Relaxed structures from a DFT study of Ga on Si's site near the interface of pseudomorphic Si0.75Ge0.25 on Si(001)

They can include metastable forms and reference structures, such as a clean host or a free molecule. Learned potentials proposed many of the starting structures, and made any amorphous part.

A periodic cell (GaGe30Si209, charge -1), relaxed in r2SCAN:
240
Lattice="12.174 0 0 0 12.174 0 0 0 32.9198" pbc="T T T"
Si 7.914 0.601 0.69
Si 11.563 1.855 0.695
Si 3.038 3.034 0.713
Si 6.68 4.288 0.692
Ge 10.343 5.477 0.716
Si 1.829 6.686 0.711
Si 5.469 7.927 0.708
Ge 9.121 9.137 0.716
Ge 0.628 10.311 0.693
Si 4.269 11.567 0.716
Ge 0.013 0.028 2.09
Si 3.66 1.217 2.082
Ge 7.309 2.445 2.085
Si 10.969 3.636 2.107
Si 2.408 4.853 2.064
Si 6.105 6.11 2.058
Si 9.749 7.31 2.121
Si 1.23 8.482 2.11
Si 4.856 9.741 2.088
Si 8.473 10.98 2.09
Ge 4.249 5.499 3.443
Si 7.91 6.713 3.44
Si 1.865 0.612 3.468
Si 5.469 1.8 3.464
Si 9.163 3.034 3.477
Si 0.604 4.277 3.462
Si 11.58 7.896 3.476
Si 3.04 9.137 3.469
Si 6.669 10.356 3.462
Ge 10.306 11.57 3.498
Si 6.088 0.005 4.842
Si 3.612 7.322 4.846
Si 7.292 8.52 4.792
Si 10.972 9.71 4.829
Si 2.465 10.976 4.827
Si 9.721 1.249 4.892
Ge 1.213 2.436 4.869
Ge 4.87 3.628 4.881
Ge 8.531 4.881 4.856
Si 0.005 6.08 4.858
Si 7.888 0.648 6.222
Si 1.822 6.685 6.229
Ge 5.479 7.888 6.21
Ge 9.131 9.086 6.201
Ge 0.618 10.365 6.222
Si 4.261 11.617 6.204
Si 11.538 1.826 6.268
Si 3.031 3.052 6.287
Si 6.707 4.257 6.267
Si 10.382 5.468 6.252
Si 12.171 0.025 7.639
Si 3.657 1.226 7.623
Si 7.303 2.442 7.624
Si 10.963 3.651 7.634
Si 2.43 4.88 7.628
Si 6.079 6.057 7.63
Si 9.716 7.255 7.614
Si 1.209 8.501 7.588
Ge 4.879 9.789 7.605
Ge 8.54 10.985 7.611
Si 1.829 0.624 8.985
Si 5.474 1.861 8.988
Si 9.133 3.032 8.991
Si 0.612 4.268 9.003
Si 4.261 5.449 8.995
Si 7.905 6.654 8.977
Ge 11.546 7.92 8.996
Ge 3.007 9.139 9.01
Si 6.714 10.366 8.996
Si 10.375 11.578 9.025
Si 8.492 4.84 10.347
Ge 6.113 0.03 10.381
Si 9.729 1.216 10.37
Si 1.251 2.444 10.352
Si 4.864 3.65 10.392
Si 0.019 6.086 10.377
Ge 3.662 7.268 10.422
Ge 7.314 8.519 10.368
Si 10.955 9.765 10.412
Si 2.381 10.988 10.377
Ge 11.586 1.803 11.746
Si 6.697 4.27 11.747
Ge 10.32 5.51 11.734
Si 7.946 0.633 11.791
Si 3.026 3.06 11.753
Si 1.797 6.664 11.787
Si 5.519 7.87 11.791
Si 9.139 9.16 11.778
Si 0.611 10.342 11.773
Ge 4.221 11.58 11.773
Si 3.61 1.251 13.149
Si 7.301 2.457 13.128
Si 2.43 4.862 13.133
Si 6.112 6.066 13.144
Si 9.713 7.342 13.146
Si 1.257 8.525 13.126
Ge 10.937 3.658 13.183
Ge 4.88 9.704 13.183
Si 8.528 10.971 13.152
Si 0.01 12.14 13.162
Si 1.823 0.593 14.518
Ge 5.47 1.824 14.543
Si 9.073 3.07 14.535
Si 0.638 4.265 14.5
Ga 4.261 5.481 14.523
Si 7.914 6.699 14.508
Ge 11.57 7.952 14.506
Si 10.352 11.558 14.516
Si 3.023 9.117 14.569
Si 6.734 10.345 14.55
Ge 9.716 1.224 15.907
Ge 1.232 2.44 15.913
Si 4.874 3.67 15.932
Si 8.503 4.889 15.905
Ge 0.027 6.075 15.924
Si 3.652 7.313 15.918
Si 7.31 8.508 15.899
Si 10.947 9.772 15.92
Si 2.427 10.961 15.893
Si 6.087 12.14 15.915
Si 7.878 0.594 17.301
Si 11.56 1.834 17.305
Si 3.088 3.044 17.302
Si 6.693 4.257 17.281
Si 10.326 5.468 17.281
Si 1.866 6.722 17.307
Si 5.47 7.93 17.267
Si 9.125 9.128 17.27
Si 0.608 10.362 17.273
Si 4.251 11.556 17.271
Si 12.172 0.002 18.649
Si 3.653 1.208 18.648
Si 7.308 2.441 18.649
Si 2.446 4.872 18.647
Si 6.085 6.096 18.628
Si 9.738 7.305 18.637
Si 1.21 8.534 18.648
Si 4.874 9.742 18.643
Si 8.514 10.947 18.647
Si 10.948 3.657 18.654
Si 1.827 0.605 20.009
Si 5.48 1.826 20.007
Si 9.13 3.038 20.015
Si 0.612 4.267 20.001
Si 4.268 5.484 20.005
Si 7.907 6.701 19.997
Si 11.56 7.919 20.004
Si 3.043 9.137 20.003
Si 6.69 10.352 20.013
Si 10.344 11.562 20.004
Si 6.091 0.006 21.372
Si 9.741 1.213 21.372
Si 1.217 2.438 21.363
Si 4.871 3.655 21.365
Si 8.518 4.874 21.362
Si 0 6.091 21.363
Si 3.651 7.308 21.364
Si 7.3 8.522 21.367
Si 10.95 9.739 21.369
Si 2.434 10.956 21.372
Si 7.915 0.609 22.733
Si 11.568 1.826 22.727
Si 3.043 3.048 22.724
Si 6.696 4.262 22.727
Si 10.346 5.48 22.723
Si 1.825 6.699 22.725
Si 5.475 7.915 22.727
Si 9.125 9.132 22.73
Si 0.606 10.347 22.728
Si 4.261 11.569 22.729
Si 0 0.001 24.09
Si 3.651 1.222 24.087
Si 7.306 2.437 24.089
Si 10.955 3.654 24.086
Si 2.433 4.872 24.086
Si 6.085 6.088 24.087
Si 9.738 7.304 24.087
Si 1.215 8.522 24.089
Si 4.869 9.742 24.088
Si 8.52 10.957 24.094
Si 1.826 0.612 25.449
Si 5.478 1.828 25.447
Si 9.131 3.044 25.45
Si 0.607 4.264 25.447
Si 4.259 5.479 25.446
Si 7.913 6.695 25.448
Si 11.563 7.913 25.45
Si 3.042 9.134 25.447
Si 6.693 10.348 25.451
Si 10.348 11.568 25.452
Si 6.084 0.002 26.81
Si 9.739 1.22 26.814
Si 1.216 2.439 26.81
Si 4.868 3.653 26.807
Si 8.519 4.868 26.811
Si 12.172 6.088 26.812
Si 3.651 7.306 26.805
Si 7.306 8.521 26.809
Si 10.957 9.74 26.811
Si 2.435 10.96 26.808
Si 7.909 0.61 28.171
Si 11.566 1.831 28.174
Si 3.045 3.047 28.17
Si 6.691 4.259 28.171
Si 10.344 5.476 28.171
Si 1.827 6.7 28.168
Si 5.478 7.911 28.164
Si 9.13 9.133 28.172
Si 0.611 10.351 28.169
Si 4.258 11.568 28.172
Si 0.004 0.003 29.53
Si 3.651 1.223 29.535
Si 7.298 2.433 29.534
Si 10.956 3.655 29.54
Si 2.436 4.875 29.529
Si 6.079 6.085 29.529
Si 9.733 7.302 29.528
Si 1.221 8.526 29.53
Si 4.872 9.736 29.524
Si 8.52 10.961 29.533
Si 1.827 0.611 30.895
Si 5.473 1.828 30.903
Si 9.124 3.041 30.894
Si 0.615 4.267 30.893
Si 4.256 5.481 30.899
Si 7.902 6.698 30.885
Si 11.564 7.91 30.88
Si 3.053 9.127 30.89
Si 6.691 10.35 30.89
Si 10.351 11.574 30.887
Si 8.495 4.868 32.24
Si 0.019 6.099 32.248
Si 7.275 8.517 32.244
Si 10.953 9.737 32.223
Si 2.472 10.962 32.242
Si 9.742 1.22 32.261
Si 1.219 2.439 32.257
Si 4.856 3.655 32.265
Si 3.65 7.306 32.268
Si 6.086 12.172 32.26

A periodic cell (GaGe30Si209, net moment 1 μB), relaxed in r2SCAN:
240
Lattice="12.174 0 0 0 12.174 0 0 0 32.9198" pbc="T T T"
Si 7.915 0.604 0.689
Si 11.563 1.859 0.694
Si 3.038 3.038 0.712
Si 6.679 4.292 0.692
Ge 10.343 5.48 0.715
Si 1.829 6.69 0.71
Si 5.469 7.93 0.707
Ge 9.121 9.14 0.714
Ge 0.628 10.314 0.692
Si 4.269 11.57 0.715
Ge 0.012 0.031 2.088
Si 3.659 1.221 2.08
Ge 7.309 2.449 2.083
Si 10.969 3.64 2.105
Si 2.407 4.857 2.063
Si 6.104 6.114 2.057
Si 9.749 7.315 2.12
Si 1.229 8.486 2.108
Si 4.855 9.744 2.087
Si 8.472 10.984 2.088
Ge 4.249 5.503 3.441
Si 7.91 6.717 3.439
Si 1.865 0.615 3.466
Si 5.47 1.804 3.462
Si 9.163 3.038 3.475
Si 0.604 4.281 3.461
Si 11.58 7.9 3.475
Si 3.039 9.142 3.467
Si 6.669 10.36 3.46
Ge 10.307 11.574 3.495
Si 6.088 0.01 4.84
Si 3.61 7.327 4.843
Si 7.29 8.526 4.79
Si 10.971 9.716 4.827
Si 2.465 10.981 4.825
Si 9.722 1.253 4.889
Ge 1.213 2.441 4.866
Ge 4.869 3.634 4.878
Ge 8.53 4.885 4.853
Si 0.004 6.085 4.856
Si 7.89 0.651 6.219
Si 10.382 5.472 6.248
Si 1.822 6.689 6.226
Ge 5.478 7.891 6.206
Ge 9.131 9.091 6.198
Ge 0.619 10.37 6.22
Si 4.261 11.621 6.201
Si 11.54 1.83 6.264
Si 3.032 3.055 6.284
Si 6.708 4.261 6.263
Si 12.172 0.031 7.638
Si 3.657 1.232 7.621
Si 7.303 2.448 7.621
Si 10.963 3.656 7.63
Si 2.428 4.885 7.625
Si 6.077 6.062 7.626
Si 9.714 7.26 7.61
Si 1.207 8.507 7.586
Ge 4.878 9.794 7.602
Ge 8.54 10.991 7.609
Si 1.833 0.628 8.984
Si 5.478 1.864 8.984
Si 9.137 3.035 8.987
Si 0.614 4.27 8.999
Si 4.261 5.451 8.99
Si 7.905 6.657 8.973
Ge 11.545 7.923 8.991
Ge 3.008 9.143 9.005
Si 6.714 10.368 8.992
Si 10.377 11.581 9.023
Si 8.492 4.845 10.342
Ge 6.113 0.035 10.38
Si 9.73 1.221 10.369
Si 1.252 2.452 10.353
Si 4.866 3.655 10.389
Si 0.015 6.09 10.371
Ge 3.659 7.272 10.418
Ge 7.312 8.522 10.366
Si 10.952 9.768 10.41
Si 2.38 10.992 10.377
Ge 11.591 1.804 11.745
Si 6.703 4.27 11.743
Ge 10.322 5.511 11.732
Si 7.95 0.633 11.789
Si 3.035 3.062 11.754
Si 1.794 6.667 11.78
Si 5.517 7.871 11.786
Si 9.138 9.16 11.775
Si 0.61 10.344 11.769
Ge 4.224 11.58 11.77
Si 7.304 2.46 13.128
Si 2.424 4.87 13.132
Si 6.112 6.068 13.142
Si 9.709 7.343 13.145
Si 1.25 8.527 13.125
Si 3.611 1.254 13.152
Ge 10.937 3.661 13.182
Ge 4.879 9.706 13.184
Si 8.527 10.973 13.153
Si 0.01 12.142 13.164
Si 1.826 0.587 14.518
Ge 5.474 1.825 14.541
Si 9.078 3.068 14.537
Si 0.642 4.261 14.504
Ga 4.268 5.474 14.521
Si 7.915 6.697 14.51
Ge 11.569 7.947 14.506
Si 6.734 10.345 14.549
Si 10.354 11.555 14.516
Si 3.022 9.11 14.564
Ge 9.717 1.222 15.91
Ge 1.233 2.437 15.918
Si 4.876 3.671 15.941
Si 8.502 4.887 15.908
Ge 0.02 6.073 15.927
Si 3.642 7.31 15.923
Si 7.308 8.508 15.9
Si 10.943 9.77 15.923
Si 2.427 10.957 15.898
Si 6.088 12.141 15.919
Si 7.881 0.59 17.303
Si 11.562 1.829 17.307
Si 3.09 3.039 17.307
Si 6.699 4.251 17.287
Si 10.325 5.463 17.286
Si 1.863 6.713 17.312
Si 5.473 7.919 17.266
Si 9.125 9.123 17.272
Si 0.607 10.355 17.273
Si 4.253 11.551 17.271
Si 6.083 6.091 18.633
Si 9.735 7.301 18.641
Si 4.87 9.736 18.644
Si 3.655 1.203 18.653
Si 7.31 2.435 18.656
Si 10.948 3.653 18.659
Si 2.444 4.867 18.654
Si 1.206 8.531 18.652
Si 8.514 10.943 18.65
Si 12.172 12.172 18.652
Si 1.828 0.6 20.011
Si 5.481 1.821 20.01
Si 9.132 3.032 20.02
Si 0.612 4.261 20.006
Si 4.269 5.478 20.01
Si 7.908 6.695 20.001
Si 11.559 7.912 20.007
Si 3.043 9.13 20.005
Si 6.691 10.344 20.013
Si 10.345 11.556 20.007
Si 6.09 -0.001 21.373
Si 9.742 1.208 21.375
Si 1.217 2.433 21.366
Si 4.871 3.65 21.369
Si 8.518 4.869 21.366
Si 12.172 6.087 21.367
Si 3.65 7.304 21.367
Si 7.299 8.517 21.37
Si 10.949 9.735 21.372
Si 2.434 10.952 21.373
Si 7.915 0.604 22.734
Si 11.569 1.821 22.73
Si 3.044 3.043 22.726
Si 6.697 4.258 22.73
Si 10.347 5.476 22.726
Si 1.825 6.695 22.728
Si 5.475 7.91 22.73
Si 9.125 9.127 22.732
Si 0.606 10.342 22.73
Si 4.262 11.564 22.73
Si 3.651 1.218 24.088
Si 7.306 2.433 24.09
Si 10.956 3.65 24.088
Si 2.433 4.869 24.088
Si 6.085 6.085 24.089
Si 9.737 7.301 24.089
Si 1.214 8.519 24.091
Si 4.868 9.738 24.09
Si 8.52 10.954 24.095
Si 0 12.171 24.091
Si 5.478 1.825 25.448
Si 0.608 4.261 25.449
Si 4.259 5.477 25.448
Si 7.913 6.692 25.45
Si 3.042 9.131 25.448
Si 1.826 0.61 25.45
Si 9.131 3.041 25.45
Si 11.563 7.911 25.451
Si 6.693 10.346 25.453
Si 10.348 11.565 25.453
Si 6.083 0 26.811
Si 9.739 1.218 26.814
Si 1.216 2.437 26.811
Si 4.868 3.651 26.808
Si 8.519 4.866 26.811
Si 12.171 6.086 26.812
Si 3.65 7.305 26.806
Si 7.305 8.519 26.81
Si 10.956 9.739 26.812
Si 2.435 10.959 26.809
Si 7.909 0.609 28.171
Si 11.566 1.831 28.174
Si 3.045 3.046 28.17
Si 6.692 4.258 28.171
Si 10.344 5.475 28.171
Si 1.827 6.699 28.169
Si 5.478 7.91 28.165
Si 9.13 9.133 28.172
Si 0.611 10.35 28.169
Si 4.258 11.568 28.173
Si 0.004 0.003 29.53
Si 3.651 1.223 29.535
Si 7.298 2.433 29.535
Si 10.955 3.655 29.54
Si 2.436 4.875 29.529
Si 6.078 6.085 29.529
Si 9.733 7.302 29.528
Si 1.22 8.526 29.53
Si 4.872 9.737 29.524
Si 8.52 10.961 29.533
Si 1.827 0.613 30.895
Si 5.474 1.83 30.903
Si 9.124 3.042 30.894
Si 0.615 4.268 30.893
Si 4.256 5.483 30.899
Si 7.902 6.699 30.885
Si 11.563 7.911 30.88
Si 3.053 9.129 30.89
Si 6.691 10.352 30.89
Si 10.351 11.576 30.887
Si 8.494 4.87 32.24
Si 0.018 6.101 32.247
Si 7.274 8.519 32.244
Si 10.952 9.739 32.223
Si 2.471 10.964 32.241
Si 6.085 0 32.259
Si 9.741 1.222 32.261
Si 1.219 2.442 32.256
Si 4.856 3.658 32.265
Si 3.649 7.308 32.267

A periodic cell (GaGe30Si209, charge +1), relaxed in r2SCAN:
240
Lattice="12.174 0 0 0 12.174 0 0 0 32.9198" pbc="T T T"
Si 7.916 0.604 0.688
Si 11.565 1.859 0.693
Si 3.04 3.038 0.712
Si 6.681 4.292 0.692
Ge 10.345 5.481 0.714
Si 1.83 6.689 0.709
Si 5.47 7.93 0.707
Ge 9.122 9.139 0.714
Ge 0.63 10.314 0.691
Si 4.27 11.57 0.714
Ge 0.012 0.033 2.087
Si 3.659 1.222 2.08
Ge 7.309 2.451 2.083
Si 10.968 3.642 2.104
Si 2.406 4.858 2.062
Si 6.103 6.116 2.057
Si 9.748 7.317 2.119
Si 1.229 8.488 2.107
Si 4.854 9.746 2.086
Si 8.471 10.985 2.087
Ge 4.25 5.504 3.44
Si 7.911 6.718 3.438
Si 1.867 0.616 3.465
Si 5.472 1.805 3.462
Si 9.165 3.039 3.474
Si 0.606 4.283 3.46
Si 11.581 7.901 3.474
Si 3.04 9.143 3.465
Si 6.67 10.362 3.459
Ge 10.309 11.575 3.493
Si 6.087 0.014 4.84
Si 3.608 7.33 4.842
Si 7.289 8.53 4.79
Si 10.97 9.72 4.827
Si 2.464 10.984 4.825
Si 9.722 1.256 4.888
Ge 1.212 2.443 4.864
Ge 4.868 3.636 4.876
Ge 8.529 4.888 4.852
Si 0.003 6.088 4.855
Si 7.893 0.653 6.218
Si 10.383 5.473 6.246
Si 1.823 6.691 6.226
Ge 5.479 7.892 6.204
Ge 9.132 9.092 6.196
Ge 0.621 10.373 6.219
Si 4.263 11.623 6.2
Si 11.542 1.831 6.262
Si 3.034 3.057 6.282
Si 6.71 4.262 6.261
Si 12.172 0.036 7.639
Si 3.657 1.236 7.622
Si 7.304 2.452 7.621
Si 10.962 3.658 7.628
Si 2.427 4.888 7.623
Si 6.075 6.065 7.625
Si 9.712 7.262 7.608
Si 1.205 8.511 7.585
Ge 4.877 9.798 7.601
Ge 8.539 10.995 7.609
Si 1.837 0.629 8.984
Si 5.481 1.864 8.983
Si 9.14 3.035 8.986
Si 0.616 4.27 8.997
Si 4.262 5.45 8.988
Si 7.906 6.657 8.97
Ge 11.545 7.923 8.989
Ge 3.01 9.144 9.003
Si 6.716 10.368 8.989
Si 10.38 11.582 9.022
Si 8.492 4.847 10.341
Ge 6.113 0.037 10.379
Si 9.73 1.223 10.37
Si 1.252 2.456 10.356
Si 4.866 3.658 10.39
Si 0.012 6.091 10.368
Ge 3.657 7.275 10.417
Ge 7.311 8.524 10.365
Si 10.951 9.769 10.41
Si 2.38 10.995 10.379
Ge 11.595 1.802 11.745
Si 6.707 4.268 11.742
Ge 10.325 5.509 11.731
Si 7.952 0.63 11.788
Si 3.041 3.061 11.757
Si 1.795 6.666 11.778
Si 5.519 7.869 11.782
Si 9.14 9.157 11.773
Si 0.61 10.342 11.767
Ge 4.227 11.577 11.768
Si 7.303 2.459 13.128
Si 2.419 4.874 13.134
Si 6.11 6.069 13.141
Si 9.707 7.342 13.146
Si 1.247 8.527 13.125
Si 3.611 1.254 13.156
Ge 10.935 3.661 13.182
Ge 4.878 9.705 13.185
Si 8.527 10.972 13.155
Si 0.009 12.141 13.165
Si 1.828 0.58 14.518
Ge 5.479 1.818 14.541
Si 9.082 3.062 14.538
Si 0.644 4.253 14.506
Ga 4.275 5.465 14.521
Si 7.918 6.692 14.51
Ge 11.57 7.941 14.506
Si 6.736 10.339 14.547
Si 10.356 11.549 14.516
Si 3.024 9.103 14.561
Ge 9.717 1.217 15.913
Ge 1.233 2.432 15.922
Si 4.874 3.667 15.946
Si 8.5 4.883 15.909
Ge 0.015 6.068 15.929
Si 3.636 7.306 15.925
Si 7.307 8.504 15.901
Si 10.942 9.765 15.924
Si 2.427 10.952 15.9
Si 6.088 12.137 15.921
Si 7.884 0.581 17.304
Si 11.564 1.821 17.309
Si 3.092 3.029 17.31
Si 6.703 4.241 17.289
Si 10.325 5.454 17.289
Si 1.863 6.702 17.313
Si 5.476 7.906 17.264
Si 9.127 9.115 17.273
Si 0.609 10.346 17.273
Si 4.255 11.542 17.271
Si 6.082 6.082 18.635
Si 9.732 7.295 18.643
Si 4.868 9.726 18.642
Si 3.656 1.194 18.656
Si 7.311 2.427 18.658
Si 10.948 3.646 18.661
Si 2.443 4.859 18.657
Si 1.204 8.524 18.653
Si 8.514 10.935 18.652
Si 12.172 12.165 18.654
Si 1.83 0.59 20.012
Si 5.484 1.811 20.012
Si 9.135 3.023 20.022
Si 0.614 4.252 20.008
Si 4.272 5.468 20.011
Si 7.91 6.685 20.003
Si 11.56 7.902 20.009
Si 3.045 9.118 20.005
Si 6.692 10.332 20.012
Si 10.347 11.547 20.008
Si 9.743 1.2 21.377
Si 1.218 2.424 21.367
Si 4.872 3.641 21.37
Si 8.518 4.861 21.368
Si 12.172 6.078 21.369
Si 3.649 7.295 21.368
Si 7.298 8.509 21.371
Si 10.949 9.727 21.373
Si 2.434 10.942 21.374
Si 6.09 12.163 21.373
Si 7.918 0.594 22.734
Si 11.571 1.812 22.731
Si 3.046 3.034 22.727
Si 6.699 4.249 22.731
Si 10.349 5.467 22.727
Si 1.827 6.685 22.729
Si 5.477 7.901 22.731
Si 9.127 9.118 22.733
Si 0.608 10.333 22.73
Si 4.264 11.554 22.73
Si 3.652 1.21 24.088
Si 7.306 2.424 24.09
Si 10.956 3.643 24.089
Si 2.433 4.861 24.088
Si 6.085 6.077 24.09
Si 9.737 7.293 24.09
Si 1.215 8.511 24.091
Si 4.869 9.73 24.09
Si 8.52 10.945 24.096
Si 0.001 12.163 24.092
Si 5.48 1.817 25.448
Si 0.61 4.254 25.45
Si 4.261 5.47 25.449
Si 3.044 9.124 25.449
Si 1.828 0.602 25.45
Si 9.133 3.034 25.451
Si 7.914 6.685 25.451
Si 11.565 7.904 25.452
Si 6.695 10.339 25.453
Si 10.35 11.557 25.453
Si 9.739 1.212 26.814
Si 1.217 2.431 26.811
Si 4.869 3.645 26.808
Si 8.519 4.86 26.811
Si 12.172 6.08 26.812
Si 3.651 7.299 26.806
Si 7.305 8.514 26.81
Si 10.957 9.733 26.812
Si 2.436 10.953 26.809
Si 6.084 12.168 26.811
Si 7.911 0.605 28.171
Si 11.568 1.826 28.174
Si 3.046 3.041 28.17
Si 6.693 4.254 28.172
Si 10.346 5.47 28.172
Si 1.828 6.695 28.169
Si 5.479 7.906 28.166
Si 9.131 9.128 28.172
Si 0.613 10.346 28.17
Si 4.26 11.563 28.173
Si 0.004 0 29.529
Si 3.651 1.219 29.534
Si 7.298 2.43 29.534
Si 10.956 3.651 29.539
Si 2.436 4.871 29.528
Si 6.078 6.082 29.529
Si 9.733 7.299 29.527
Si 1.221 8.523 29.53
Si 4.872 9.733 29.524
Si 8.52 10.958 29.532
Si 1.829 0.611 30.895
Si 5.475 1.828 30.903
Si 9.125 3.04 30.894
Si 0.617 4.266 30.892
Si 4.257 5.481 30.899
Si 7.904 6.697 30.885
Si 11.565 7.909 30.88
Si 3.055 9.126 30.89
Si 6.693 10.35 30.89
Si 10.353 11.574 30.887
Si 8.494 4.87 32.24
Si 0.018 6.1 32.246
Si 7.274 8.518 32.243
Si 10.952 9.739 32.222
Si 2.471 10.963 32.241
Si 6.085 0 32.259
Si 9.742 1.221 32.26
Si 1.22 2.441 32.256
Si 4.856 3.657 32.264
Si 3.649 7.307 32.266
